At the MACE-MPA-0 (machine-learned potential) level, Al substituting for V in A15 V3Au (space group Pm-3n) (1 in 24) shows an energy of substitution of -0.3 eV.
At the vdW-DF-cx level, Fe incorporated on the Cr sublattice in La2Cr2C3 (lanthanum chromium carbide) (space group C2/m, #12) (on 1 of 8 sublattice sites) (remark: doubtful: it includes the strain energy of another functional's geometry) shows an energy of substitution of 0.0 eV.
According to optB88-vdW, Zr incorporated on the Hf sublattice (12-fold site) in Hf6VAs2 (hafnium vanadium arsenide) (space group P31m, #157) (on 1 of 18 sublattice sites) (remark: doubtful: it includes the strain energy of another functional's geometry) has an energy of substitution of 0.0 eV.
At the GGA-PBEsol level, Sn incorporated on the Ge sublattice in Y8GaGe3Te4 (space group R-3m, #166) (on 1 of 6 sublattice sites) shows an energy of substitution of 0.6 eV.
At the MACE-MPA-0 (machine-learned potential) level, Au incorporated on the Pt sublattice in Hf6PtGe2 (hafnium platinum germanide) (space group P31m, #157) (on 1 of 6 sublattice sites) shows an energy of substitution of 1.6 eV.
According to TPSS, vanadium incorporated on the Mo sublattice in Nb-Mo-Cr compound NbMoCr4 (space group F-43m, #216) (on 1 of 4 sublattice sites) (remark: doubtful: it includes the strain energy of another functional's geometry) has an energy of substitution of -0.1 eV.
At the HSE level, Si on a lattice site (11-fold site) in omega-phase titanium (on 1 of 36 sublattice sites) shows an energy of substitution of -1.1 eV.
According to WC, Te incorporated on the Br sublattice in Li4CuNBr2 (space group Immm, #71) (on 1 of 10 sublattice sites) (remark: doubtful: it includes the strain energy of another functional's geometry) has an energy of substitution of 1.6 eV.
According to PET-OMat-S (machine-learned potential), Zr incorporated on the Ti sublattice in Ti-W compound TiW7 (space group P-4m2, #115) (on 1 of 4 sublattice sites) has an energy of substitution of 0.7 eV.
At the rVV10+SOC level, Cd incorporated on the Pd sublattice in palladium diselenide (space group Pa-3, #205) (on 1 of 8 sublattice sites) shows an energy of substitution of 0.0 eV.
At the PET-OMat-S (machine-learned potential) level, Br substituting for Te (site 6 of 7) in CdHg6Te7 (space group Cm) (1 in 21) shows an energy of substitution of -0.5 eV.
According to r²SCAN, Mo incorporated on the Ti sublattice (site 1 of 2) in Ti4SnC2Se (space group P-6m2, #187) (on 1 of 16 sublattice sites) has an energy of substitution of 1.9 eV.
According to HSE, Mg incorporated on the In sublattice (next to 3 P and 1 Sb) in In2GaP2Sb (space group Cm, #8) (on 1 of 12 sublattice sites) has an energy of substitution of -0.1 eV.
At the r2SCAN+D3(BJ)-ATM level, As incorporated on the N sublattice (site 1 of 3) in In2NP (space group P3m1, #156) (on 1 of 9 sublattice sites) shows an energy of substitution of -1.0 eV.
At the DFT-LDA level, Re incorporated on the Sb sublattice in famatinite-type Cu3SbSe4 (on 1 of 4 sublattice sites) (remark: doubtful: it includes the strain energy of another functional's geometry) shows an energy of substitution of 1.6 eV.
At the MACE-MPA-0 (machine-learned potential) level, Au incorporated on the Hg sublattice in Cd3HgS3Se (space group Cm, #8) (on 1 of 4 sublattice sites) shows an energy of substitution of 0.8 eV.
According to GGA-PBEsol, I substituting for S (site 2 of 3) in Cd5S3Te2 (space group R3m) (1 in 12) (remark: doubtful) has an energy of substitution of 0.7 eV.
According to DFT-LDA, Sn substituting for V (12-fold site) in V3B2 (space group P4/mbm) (1 in 18) (remark: doubtful: it includes the strain energy of another functional's geometry) has an energy of substitution of 2.6 eV.
At the r²SCAN level, Br incorporated on the Se sublattice in BaYAgS2Se (space group Cmcm, #63) (on 1 of 6 sublattice sites) shows an energy of substitution of 1.1 eV.
At the HSE level, Mo incorporated on the Cu sublattice in L11 PtCu (on 1 of 16 sublattice sites) shows an energy of substitution of 1.1 eV.
At the GGA-PBEsol level, Au substituting for Bi in Sc4GeCBi (space group P21/m) (1 in 4) shows an energy of substitution of 0.2 eV.
At the r²SCAN level, Nb incorporated on the In sublattice (site 2 of 2) in monoclinic indium vanadate (space group C2/m, #12) (on 1 of 4 sublattice sites) shows an energy of substitution of -2.1 eV.
According to r²SCAN, Bi incorporated on the Ge sublattice in Hf2GeSb (space group P63/mmc, #194) (on 1 of 8 sublattice sites) has an energy of substitution of 1.6 eV.
According to r²SCAN, Si incorporated on the Ga sublattice (next to 1 In, 1 S and 2 Se) in a sheet of InGa3Se3S (on 1 of 12 sublattice sites) (remark: doubtful) has an energy of substitution of 2.0 eV.
According to r2SCAN+SOC, Ga substituting for Si in CaLa2Si2 (space group P4/mbm) (1 in 12) has an energy of substitution of 0.5 eV.
According to HSE, Zr substituting for Ta (next to 3 Ge, 5 Si, 2 Ta and 2 Ti) in Ta2Ti6Si5Ge3 (space group Pm) (1 in 4) (remark: doubtful: it includes the strain energy of another functional's geometry) has an energy of substitution of -0.6 eV.
According to r2SCAN+SOC, W substituting for Si in TaSi2 (space group P3212) (1 in 18) has an energy of substitution of 2.5 eV.
According to r²SCAN, Ti incorporated on the Zr sublattice in Zr-Fe-In compound Zr2Fe2In (space group P4/mbm, #127) (on 1 of 12 sublattice sites) (remark: doubtful) has an energy of substitution of 0.3 eV.
At the r²SCAN level, As incorporated on the Te sublattice (site 2 of 2) in Pt3Se4Te2 (space group R3, #146) (on 1 of 8 sublattice sites) (remark: doubtful: it includes the strain energy of another functional's geometry) shows an energy of substitution of 0.1 eV.
At the r²SCAN level, Se substituting for As in CrAs2 (space group Pnn2) (1 in 24) shows an energy of substitution of -0.5 eV.
According to BEEF-vdW, vanadium incorporated on the Zr sublattice in ZrTaC2 (zirconium tantalum carbide) (space group R-3m, #166) (on 1 of 8 sublattice sites) (remark: doubtful: it includes the strain energy of another functional's geometry) has an energy of substitution of 1.7 eV.
According to SevenNet-0 (machine-learned potential), P incorporated on the S sublattice (site 1 of 4) in HfZrNb2S8 (hafnium zirconium niobium sulfide) (space group C2/m, #12) (on 1 of 16 sublattice sites) (remark: doubtful: it includes the strain energy of another functional's geometry) has an energy of substitution of 0.7 eV.